First-principles data

Ga4Ge2As4H5BrCl4 (P3m1) by r2SCAN with independent particles and HSE06's gap, at long wavelengths → static birefringence Δn (IPA) 0.422, index of refraction n(λ → ∞) at the independent-particle level 2.38
Ga2As2H2ICl (P3m1) by r2SCAN with independent particles and HSE06's gap, at long wavelengths → static birefringence Δn (IPA) 0.260, index of refraction n(λ → ∞) at the independent-particle level 2.42
RbAu (Fm-3m) by r2SCAN with independent particles and HSE06's gap, at long wavelengths → static birefringence Δn (IPA) 0.000, index of refraction n(λ → ∞) at the independent-particle level 2.12
GaO (Pbca) by r2SCAN with independent particles and HSE06's gap, at long wavelengths → static birefringence Δn (IPA) 0.129, index of refraction n(λ → ∞) at the independent-particle level 1.99
orthorhombic RuI3 (Pmmn, #59) by r2SCAN+rVV10 with independent particles and HSE06's gap, at long wavelengths → static birefringence Δn (IPA) 0.371, index of refraction n(λ → ∞) at the independent-particle level 2.92
monoclinic CaHf2O5 (P2_1/c, #14) by r2SCAN with independent particles and HSE06's gap, at long wavelengths → static birefringence Δn (IPA) 0.022, index of refraction n(λ → ∞) at the independent-particle level 2.07
monoclinic MoO2Cl2 (Cc, #9) by r2SCAN with independent particles and HSE06's gap, at long wavelengths → static birefringence Δn (IPA) 0.269, index of refraction n(λ → ∞) at the independent-particle level 2.12
Na3Cu3SeS2 (Cmcm) by r2SCAN+rVV10 with independent particles and HSE06's gap, at long wavelengths → static birefringence Δn (IPA) 0.871, index of refraction n(λ → ∞) at the independent-particle level 2.36
K3MgTiBr9 (P63) by r2SCAN with independent particles and HSE06's gap, at long wavelengths → static birefringence Δn (IPA) 0.006, index of refraction n(λ → ∞) at the independent-particle level 1.88
tetragonal GaSe (I4/mcm, #140) by r2SCAN with independent particles and HSE06's gap, at long wavelengths → static birefringence Δn (IPA) 0.122, index of refraction n(λ → ∞) at the independent-particle level 3.16 [lab value: GaSe (phase not stated): size of the birefringence = 0.376 (at 10600 nm), refractive index = 2.75 (single crystal, at 1547 nm)]
triclinic LaSn3NbW3O16 (P1, #1) by r2SCAN with independent particles and HSE06's gap, at long wavelengths → static birefringence Δn (IPA) 0.096, index of refraction n(λ → ∞) at the independent-particle level 2.16